## BSe$_{3}$Y$_{4}$ in R$\bar{3}$m, #166
r²SCAN results
average interband ε$_{2}$ from 800 to 2500 nm: 21.2
volume-normalized absorption cross-section of a small spherical particle in water, averaged over λ = 700–1350 nm: 13.2 μm² per μm³
volume-normalized absorption cross-section of a small spherical particle in water, averaged over λ = 400–700 nm: 26.8 μm² per μm³

## Sc4Zn3Ga in R-3m
r²SCAN results
average interband ε$_{2}$ from 800 to 2500 nm: 12.7
volume-normalized absorption cross-section of a small spherical particle in water, averaged over λ = 700–1350 nm: 4.5 μm² per μm³
volume-normalized absorption cross-section of a small spherical particle in water, averaged over λ = 400–700 nm: 15.3 μm² per μm³